Simulation summary

Within r2SCAN+rVV10, HfSi (001) on cubic C (111), lattice match 4 is found to have a smallest cross-interface atomic separation of 1.97 Å.
Within r2SCAN+rVV10, P63/mmc Ru(0001) on Fddd Sc2Te3(001) is found to have a smallest cross-interface atomic separation of 2.62 Å and an interfacial dipole of 0.544 eV.
RbCl (100) on Si (111) was studied in r2SCAN+rVV10, where its smallest cross-interface atomic separation equals 2.22 Å.
SnO2 (101) on trigonal GeO2 (10-10) was studied in r2SCAN+rVV10, where its smallest cross-interface atomic separation equals 1.76 Å.